| compound | space group | system | functional | remark | me* [mₑ] |
|---|---|---|---|---|---|
| ordered Sn0.5Ge0.5Se1.25S0.75 | - | nanosheet | LDA | doubtful: the gap is so narrow that the bands may be inverted | 0.37 |
| RbAu3O2 | P-3m1 | - | LDA | - | 1.26 |
| Be3ZnO4 | Amm2 | uniaxial ε_[010] = +2.25%, ε⊥ = 0 | PBEsol | - | 0.45 |
| CSnO4 | C2 | - | PBEsol | - | 0.43 |
| Ga5AlP5As | Cm | P = 1.5 GPa | LDA | doubtful | 0.24 |
| Sb2SSeI2 | Pmn2_1 | uniaxial ε_[010] = +2.4%, ε⊥ = 0 | PBE+D3(BJ) | - | 0.32 |
| SnGe2Si3N8 | C2 | - | mBJ | - | 0.34 |
| La4Zr3O12 | R-3 | +0.8% equibiaxial strain in (10-10) | PBE | - | 1.65 |
| cesium selenide | P6_3/mmc | P = 0.5 GPa | rVV10 | - | 0.27 |
| cubic double perovskite Ba2BiSbO6 | - | uniaxial ε_[111] = +2%, ε⊥ = 0 | PBE | doubtful | 0.29 |
| BaPbZr2O6 | Pmm2 | - | PW91 | doubtful | 0.66 |
| Cs2AgBiCl6 double perovskite | Fm-3m | -2.4% biaxial strain in the (111) plane | GLLB-SC | - | 0.38 |
| BeCd4Zn3Te8 | Pm | +2% biaxial (100) strain at constant perpendicular cell length | PBE+D3(BJ) | - | 0.10 |
| Ga2Al2SiO8 | Cm | - | PBEsol | - | 0.36 |
| Na3Li3CdBr8 | C2/m | -1.5% equibiaxial strain in (100) | PW91 | - | 0.39 |
| Sc2GeHfO7 | Cm | -1% equibiaxial strain in (001) | revTPSS | - | 1.50 |
| barium fluoride | Pnma | constrained to the PbF2 lattice | PBEsol | - | 0.73 |
| ordered In0.5Ga0.5S0.5Te0.5 | Pmn2_1 | uniaxial ε_[100] = +3%, ε⊥ = 0 | PBEsol | doubtful | 0.40 |
| Ba3HfTi2O9 | Pmm2 | - | SCAN | - | 0.86 |
| TaNbO5 | Pmm2 | +1% equibiaxial strain in (001) | PBEsol | - | 0.55 |
| Au2BiInO4 | P-3m1 | - | mBJ | - | 0.62 |
| InGa5N6 | Cm | -1% equibiaxial strain in (001) | PBEsol | - | 0.14 |
| GaAlO3 | R3m | - | RPBE | - | 0.29 |
| Zn3S2Te | P3m1 | - | LDA | doubtful: the gap is so narrow that the bands may be inverted | 0.11 |